First-principles data

Ru4CuAl5, (110) film, about 9 Å thick ({310} on the underlying cubic axes), with Pt for the outermost Ru by HSE12s -> N(E) within ~0.2 eV of EF 0.321 states/eV per atom